Computed values

At the PBE level, the AlN/GaN heterojunction at −2.4% strain with TiN as the gate, a 7 ML barrier and In in atomic plane 2 of the channel (remark: planes in order from the GaN) shows a sheet carrier density ns of 14.4 10¹²/cm², an average potential barrier height of 1.94 eV, a buckling of the flattest nitride plane of 0.61 Å, a 2DEG depth z_2DEG of 3.82 Å and a subband spacing of 1.03 eV.
At the PBE level, the TiC/AlN/GaN structure under +0% strain with a 13-monolayer AlN barrier and In in channel plane 2 (remark: planes in order from the GaN) shows a sheet carrier density ns of 18.1 10¹²/cm², an average potential barrier height of 2.18 eV, a buckling of the flattest nitride plane of 0.58 Å, a 2DEG depth z_2DEG of 3.85 Å and a subband spacing of 0.814 eV.
At the PBE level, the −2%-strained heterostructure on GaN with the barrier sequence (AlN)_10(GaN)_2, a top contact of HfN and In incorporated in channel plane 2 (remark: planes in order from the GaN) shows a sheet carrier density ns of 34.4 10¹²/cm², a buckling of the flattest nitride plane of 0.60 Å, a 2DEG depth z_2DEG of 3.72 Å and a subband spacing of 1.05 eV.
At the DFT-PBEsol level, the Ti/(AlN)_11/GaN stack strained by −2.1% with In incorporated in plane no. 2 of the channel (remark: planes in order from the GaN) shows a sheet carrier density ns of 38.5 10¹²/cm², an average potential barrier height of 1.49 eV, a buckling of the flattest nitride plane of 0.59 Å, a 2DEG depth z_2DEG of 3.52 Å and a subband spacing of 1.08 eV.